DFT results

r²SCAN run on Ta3Ge2(100) surface [P4/mbm], 10.2 Å film finished: surface energy = 2.1 J/m2
r²SCAN run on DyCuOSe [P4/nmm], (100) surface, 3.8 Å film (remark: not the ground state) finished: surface energy = 0.6 J/m2
MS0 run on Pb2SnSeTe2(11-20) surface [P3m1], 6.7 Å film (remark: doubtful: it includes the strain energy of another functional's geometry) finished: surface energy = 0.4 J/m2
EAM (force field) run on Ta7Mo(11-20) surface [R-3m], 11.5 Å film finished: surface energy = 2.0 J/m2
PET-MAD-S 1.6 (machine-learned potential) run on Pd5Zn(10-10) surface [P-62m], 8.2 Å film finished: surface energy = 1.8 J/m2
SevenNet-0 (machine-learned potential) run on SrY2F8(001) surface [C2], 5.1 Å film finished: surface energy = 0.4 J/m2
EAM (force field) run on TaW4Mo4(100) surface [I4/mmm], 14.2 Å film finished: surface energy = 2.5 J/m2
r²SCAN run on Mg3MnO4 [I4/mmm], (100) surface, 6.4 Å film (remark: not the ground state) finished: surface energy = 0.9 J/m2
HSE06 run on Li2CdSiS4(100) surface [I-4], 5.6 Å film finished: surface energy = 0.5 J/m2
r²SCAN run on YScIrNi(110) surface [F-43m], 11.6 Å film finished: surface energy = 1.4 J/m2
HSE06 run on KCd2Zn2As3(11-20) surface [R-3m], 6.3 Å film finished: surface energy = 0.5 J/m2
PET-OMat-S (machine-learned potential) run on MnFe2Al3(101) surface [P4/mmm], 10.8 Å film finished: surface energy = 2.1 J/m2
PBEsol run on SrMg2Zn2(100) surface [I4/mmm], 8.8 Å film finished: surface energy = 0.8 J/m2
PET-OMat-S+D3(BJ) (machine-learned potential) run on ordered In0.8Ga0.2P0.2Sb0.8(010) surface [Cm], 4.5 Å film finished: surface energy = 0.5 J/m2
PET-OMat-S (machine-learned potential) run on Mg2YPd4Al [R-3m], (11-20) surface, 11.3 Å film finished: surface energy = 1.0 J/m2
MS-PBEl run on SrRh2Sn2(101) surface [I4/mmm], 8.2 Å film (remark: doubtful: it includes the strain energy of another functional's geometry) finished: surface energy = 1.1 J/m2
PET-MAD-S 1.6 (machine-learned potential) run on GaB2As2Sb(100) surface [Imm2], 3.5 Å film finished: surface energy = 0.7 J/m2
vdW-DF-cx run on MnPtCuAl [F-43m], (110) surface, 6.4 Å film (remark: doubtful: it includes the strain energy of another functional's geometry) finished: surface energy = 1.9 J/m2
SevenNet-0 (machine-learned potential) run on CaIr2B2(010) surface [Fddd], 4.6 Å film finished: surface energy = 1.5 J/m2
PBEsol run on Lu2Ni2In [P4/mbm], (100) surface, 10.8 Å film finished: surface energy = 1.6 J/m2
AM05 run on TaCo(010) surface [Cmcm], 8.3 Å film (remark: doubtful: it includes the strain energy of another functional's geometry) finished: surface energy = 3.2 J/m2
PBEsol run on KIrF6(11-20) surface [R-3m], 11.4 Å film finished: surface energy = 0.1 J/m2
HSE06 run on Ta3Ru4Al(11-20) surface [R-3m], 6.6 Å film (remark: doubtful: it includes the strain energy of another functional's geometry) finished: surface energy = 2.5 J/m2
SCAN+rVV10 run on NbW4(110) surface [C2/m], 4.2 Å film (remark: doubtful: it includes the strain energy of another functional's geometry) finished: surface energy = 3.8 J/m2
PBEsol+D3(BJ) run on CdGa2GeO6(001) surface [C2/c], 10.5 Å film (remark: doubtful: it includes the strain energy of another functional's geometry) finished: surface energy = 1.4 J/m2
HSE06 run on CaMg2Y3 [P4/mmm], (110) surface, 7.9 Å film (remark: doubtful: it includes the strain energy of another functional's geometry) finished: surface energy = 0.9 J/m2
LDA run on Pd4Ag5(001) surface [I4/mmm], 6.0 Å film (remark: doubtful: it includes the strain energy of another functional's geometry) finished: surface energy = 1.8 J/m2
r²SCAN run on BaCu8P4(100) surface [P-1], 10.1 Å film finished: surface energy = 1.0 J/m2
PET-OMAD-S (machine-learned potential) run on Sr3Mg2Zn7(100) surface [C2/m], 14.0 Å film finished: surface energy = 0.6 J/m2
r²SCAN run on PdIn2(010) surface [Fddd], 4.9 Å film finished: surface energy = 0.8 J/m2
LDA run on NiBi3(010) surface [Pnma], 8.2 Å film (remark: doubtful: it includes the strain energy of another functional's geometry) finished: surface energy = 0.7 J/m2
r²SCAN+D3(BJ) run on ZnP2 [Pna21], (100) surface, 4.6 Å film finished: surface energy = 0.8 J/m2